First-principles data

We ran hybrid DFT (HSE06) on a 4-fold vacancy next to a single Sn atom in polar HfO₂ (Δμ(O) = −2 eV) and found that its thermal ionization energy of the first trapped electron is 2.87 eV, its vertical trap depth of the first electron is 4.48 eV and its effective Hubbard U of the defect is -0.510 eV.